Simulation summary

r2SCAN+rVV10 predicts that CaLaCuTeS₂ [No. 63] has an electric field gradient Vzz at Te of -12.5 ×10²¹ V/m², an asymmetry parameter of the electric field gradient at Te of 0.12, an electric field gradient Vzz at S of 4.58 ×10²¹ V/m², an asymmetry parameter of the electric field gradient at S of 0.22, an absolute value of eQV_zz/h at the sulfur nucleus of 7.68 MHz and a frequency of the uppermost S NQR line of 3.87 MHz. r2SCAN+U+rVV10 gives FeTe3O7Cl [P21/c] a bulk modulus of 40 GPa.